Crystal, Space group, Case, Theory, Remark, Result
dissociation of adsorbed Zr(CH3)2 into Zr(CH2)(CH3)* and H* on Al-terminated ZrAl3(110) (D0₂₃ structure), -, -, optB88-vdW//rev-vdW-DF2, this method puts whole depositions too far uphill, reaction energy (each species adsorbed separately) 0.10 eV
aqueous oxidation of the Si-Si bond of SiH(OH)-SiH2 in the ring SiH(OH)(SiH2)5 (a cluster model of amorphous silicon) by peracetic acid, -, "3 further explicit waters, etchant at 1 mol/L, multistep oxidation", LC-ωPBE-D3(BJ)/SMD//B3LYP-D4, this method missed its lab check, "Gibbs energy barrier at 25 °C (largest rise from the reactants or any minimum reached first) 94.0 kJ/mol; log10 of the Eyring rate per bond in s⁻¹ (25 °C, 1 mol/L of etchant) -3.7"
α-cristobalite SiO2(101) with a single-silanol density of 4.9 nm⁻², -, "band of the antisymmetric Mo-Cl stretch of Cl bonded to Mo (the higher in wavenumber of 2 such; one mode per cell) at the reacting site before the step O-MoCl4* + AlMe3 → O-MoMeCl3* + AlMe2Cl (earlier: MoCl5 binds at O-H and loses Cl as HCl), 1.6 nm² cell", rev-vdW-DF2, not checked against measurements, "infrared intensity (per cell, field normal to the surface) 0.3 km/mol"
"hydroxylated monoclinic ZrO2(-111), with 4.5 bridging OH per nm²", -, "surface O atom (bonded to H and Zr; 0.4 Å above the adsorbate-free surface's top heavy atom) beside intact adsorbed SiMe3(OMe), coverage 0.75 per nm²", HSE06 ΔSCF on r2SCAN+rVV10 geometries, "its lab check passed, but had no case like this; a bond of the surface opens", "core-level O 1s binding energy (from the vacuum level of the adsorbate-free surface, calibrated to one measured line) 535.29 eV; core-level O 1s binding-energy shift (relative to the substrate's own line) 0.65 eV"
"Cl adatom on SiCl-precovered, Si-terminated NbSi2(10-12) (3.9 SiCl per nm²)", -, 1.53 nm² cell, r2SCAN+rVV10//rev-vdW-DF2, the same calculation in rev-vdW-DF2 missed its lab check on clean surfaces, adsorption energy (negative if bound) -3.43 eV; change in adsorption energy from the clean surface (positive if weaker) 0.38 eV
bare Al(111) substrate, -, "ordered monolayer of the alkyne C8H6 (R-C≡CH → RCC* + ½ H2, R = phenyl), 3.63 molecules per nm², 1 per cell", BEEF-vdW on rev-vdW-DF2 geometries, this kind of calculation missed its lab check; such changes were mostly too negative; a thicker slab binds a little more weakly, change in work function on coating -0.95 eV
amorphous Ga-Zn mixed oxide with a molar Ga-to-Zn ratio of 1:1, -, "Ga atom (bonded to 5 O; to 4 O without the defect; 2.78 Å from the defect) at interstitial H (charge +1; as a hydroxyl; nearest metals Zn at 2.2 Å, Zn at 2.5 Å, Ga at 2.7 Å, Zn at 2.7 Å and Ga at 2.8 Å)", r2SCAN, such values missed their lab check; a learned potential made the glass; includes a lasting rearrangement of the glass, quadrupole coupling C_Q of ⁷¹Ga 11.0 MHz; field-gradient asymmetry η 0.44
amorphous In-Ga oxide (In:Ga = 1:2), -, "O atom (bonded to 3 Ga; to 1 In and 3 Ga without the defect; 2.49 Å from the defect) at an O vacancy (charge +2; the missing O was bonded to 1 In and 2 Ga; nearest metals Ga at 2.0 Å, Ga at 2.3 Å, In at 2.5 Å, Ga at 2.9 Å and Ga at 3.1 Å)", LAK on r2SCAN geometries, such values missed their lab check; a learned potential made the glass, quadrupole coupling C_Q of ¹⁷O 4.65 MHz
clean rutile TiO2(110) surface, -, "ligand transfer O* + COF2 → O-COF* + F*, which hands F to a top Ti atom (originally bonded to 5 O), 1.15 nm² cell", r2SCAN+rVV10, not checked against measurements; sensitive to the slab's thickness, activation barrier (from the adsorbed state) 0.87 eV; transition-state energy (relative to the separated reactants) -0.40 eV; reverse barrier 2.10 eV
adsorbate-free W(110), -, "Ga atom (bonded to 3 C, and to 3 W of the surface) of intact adsorbed GaEt3, coverage 0.88 per nm²", r2SCAN on r2SCAN+rVV10 geometries, "at best metastable, as a reacted form is lower", "Bader charge of Ga (ground state) 0.82 e; Bader charge of Ga (with the core hole, counting its charge) 0.86 e; adsorbate's gain of Bader electrons with the core hole (which overstates the charge transfer) 0.84"
reaction Ru(CH2CHCH2)2(cod)* → Ru(cyclo[CCH2CH2CHCHCH2CH2CH])(CH2CHCH2)2* + H* on Ru(0001) precovered with 1.9 CH2CHCH2 per nm², -, "1.59 nm² cell, cod: 1,5-cyclooctadiene", harmonic transition-state theory on optB88-vdW//rev-vdW-DF2, "the same calculation in rev-vdW-DF2 missed its lab check on clean surfaces' barriers; the barrier may be too high, as the path starts above the reactants' lowest state; may be too fast, as any rise to the separated fragments isn't counted", log10 of the forward rate constant in s⁻¹ (200 °C) -0.4; log10 of the forward rate constant in s⁻¹ (300 °C) 1.9; log10 of the forward rate constant in s⁻¹ (400 °C) 3.6
4H-SiC, P63mc, "F_i–B_C pair, 4H polytype, charge +2, Cs symmetry, local vibrational mode: the highest of 2, mainly a stretch of F-B", HSE06 at r2SCAN's lattice, -, harmonic wavenumber 1090 cm-1
TiN(100) clean surface, -, "reaction ZrCp(NMe2)3 → Zr(C5H5)(NMe2)2* + NMe2* (dissociative adsorption), 1.16 nm² cell", transition-state theory on r2SCAN+rVV10, this method missed its lab check on barriers; a structure isn't fully relaxed; crowded by its periodic images; its electronic state is in doubt, "log10 of the rate constant of crossing the barrier in s⁻¹ (from the adsorbed state, 100 °C) 2.2; log10 of the rate constant of crossing the barrier in s⁻¹ (from the adsorbed state, 200 °C) 4.5; log10 of the rate constant of crossing the barrier in s⁻¹ (from the adsorbed state, 300 °C) 5.9; log10 of the rate constant of crossing the barrier in s⁻¹ (from the adsorbed state, 400 °C) 7.0"
Mo on the Al site at the Σ3 (111)[1-10] symmetric tilt grain boundary of CsCl-type NiAl, -, 3.52 solute atoms per nm², r2SCAN + Landauer transport, this method missed its lab check on pure metals' clean boundaries; may not be converged, specific resistance added to the clean boundary's 0.402 fΩ m²; specific resistance 1.10 fΩ m²; mean electron reflection probability 54.3 %; Landauer conductance per area 0.4934 ×10¹⁵ S/m²
subsurface S interstitial at the Si-terminated (112) surface of tetragonal WSi2, -, "1.2 S atoms/nm², most stable site up to 2.15 Å deep", r2SCAN+rVV10 on rescaled rev-vdW-DF2 geometries, "the same calculation in rev-vdW-DF2 missed its lab check on pure metals; metastable, as a structure with a displaced host atom lies over 1 eV lower", "absorption energy (S taken from gaseous H2S minus H2, negative if exothermic) 4.40 eV; energy relative to S on the surface 5.74 eV"
a-In–Ga–Zn–O with cation ratio In:Ga:Zn = 1:3:6, -, "21 Ga atoms, defect-free, quenched sample 6", r2SCAN, such values missed their lab check; a learned potential made the glass, mean size of the quadrupole coupling C_Q of ⁷¹Ga (over all) 18.4 MHz; mean size of the quadrupole coupling C_Q of ⁷¹Ga (over the 19 bonded to 4 O) 18.8 MHz
diamond cubic Si, Fd-3m, "Au on Si's site next to interstitial vanadium (V, which isn't a vacancy), charge -1, spin 3/2, about C3v symmetry, nucleus: Au with 4 Si at 2.31 to 2.46 Å and 1 V at 2.61 Å, part of the defect, 2.61 Å from the atom with the most spin", HSE06, transition-metal guests' couplings missed their lab check; sensitive to the k-mesh, isotropic ¹⁹⁷Au hyperfine coupling a 14.6 MHz; axial ¹⁹⁷Au hyperfine coupling b (A∥ = a + 2b) 1.41 MHz
SiO2 on Si0.75Ge0.25(001) strained to Si, -, "Si dangling bond (backed by two Si and one Ge, a centre of the Pb family) near the interface, 0.9 Å into the Si0.75Ge0.25 from interface 1, total charge 0, reaction: Si-H + NH3 → Si-NH2 + H2", RPBE, one path at one site in one model; not checked against measurements, forward barrier 1.29 eV; reverse barrier 1.14 eV; reaction energy (final less initial state) 0.15 eV
am-InGaZnO4 with a surface OH concentration of 6.9 per nm², -, "Si atom (in C2H7NSi; bonded to H and N, and to 2 O of the surface) of the adsorbed product of the step O-H* + O-SiH(NMe2)2* → (O)2SiH(NMe2)* + HNMe2 (earlier: SiH(NMe2)3 binds at O-H and loses NMe2 as HNMe2), coverage 0.86 per nm²", PBEsol ΔSCF on r2SCAN+rVV10 geometries, "its lab check passed, but had no case like this; one small patch, and a learned potential made the glass; the surface is metastable, as it has a lower form; the product may have lower forms", "core-level Si 2p3/2 binding energy (from the vacuum level of the adsorbate-free surface, calibrated to one measured line) 105.81 eV"
zincblende Si0.5Ge0.5, -, "O_i–Sb_Si pair, an ordered alloy, charge -1, Cs symmetry", PBEsol at r2SCAN's lattice, -, "mean distance from O to 2 Si neighbours (for the defect's O, 64-site cell, one k-point) 1.763 Å"
cubic SrTiO3 (Pm-3m) containing 1.0×10²¹ cm⁻³ substitutional Ce on Ti sites (6.25% site fraction), -, "periodic array of neutral dopants, at the undoped r2SCAN lattice, no spin-orbit coupling", LAK on r2SCAN geometries, the same calculation in HSE06 missed its lab check; forms that distort the whole host were lower, calculated change in the band gap on doping (between the host-like band edges) 0.097 eV
first intermediate in the aqueous cleavage of the Si-Ge bond of Si(OH)3-GeH3 (a cluster model of SiGe) by F⁻ with NH4⁺, -, "3 further explicit waters, etchant at 1 mol/L, its parts already together, associative path; at this point: adduct", B3LYP-D4/C-PCM, -, Si-Ge distance (bond to the leaving group) 2.404 Å; Si-F distance (new bond) 1.794 Å; angle between the new bond and the bond to the leaving group 86 degrees
aluminum substituted on the hafnium site at the 180° domain wall on (010) in ferroelectric Pca2_1 HfO2, -, "with the tetragonal pattern kept and the polar layers in register, at +1% biaxial strain across the polar axis, charge -1, defect at (0, 0, 0) of the non-polar parent's cell, one defect per 53 Å² of wall, wall moving with oxygen staying in its cation tetrahedron", HSE06 on r2SCAN+rVV10 geometries, "not checked against measurements; uncorrected for its images' field, which can attract the wall", barrier for the wall to step through the defect (easier direction) 0.035 eV; barrier for the wall to step through the defect (harder direction) 0.329 eV; highest overall climb for the wall to pass the defect (easier direction) 0.864 eV; highest overall climb for the wall to pass the defect (harder direction) 0.865 eV
a-In–Ga–Zn–O with cation ratio In:Ga:Zn = 3:1:2, -, "In atom (bonded to 6 O; 3.58 Å from the defect) at an O vacancy with one H 2.3 Å away (charge -1; as H on metal; the missing O was bonded to 3 In and 1 Ga; the metals nearest to the vacant site are Ga at 1.8 Å, In at 2.1 Å, In at 2.3 Å, In at 2.7 Å and Zn at 3.0 Å)", r2SCAN, "not checked against measurements; a learned potential made the glass; the structure isn't a minimum in HSE06; it may ionize in a larger cell; metals trap two of the electrons, and in HSE06 such forms are almost never as stable as charge +1; without the cell's charged background, about 0.2 eV higher per unit of positive charge; with the core hole its sign may differ", initial-state In 1s binding-energy shift (relative to its element's mean in the defect-free film) 0.05 eV; initial-state In 1s binding-energy shift (relative to the same atom without the defect) -0.02 eV